{"compound": "Sb2O3", "space_group": "P21/c", "method": "MACE-MPA-0 (machine-learned potential)", "remark": "doubtful: it includes the strain energy of another functional's geometry", "ΔE (vs. Pccn phase) [meV/atom]": 4.160}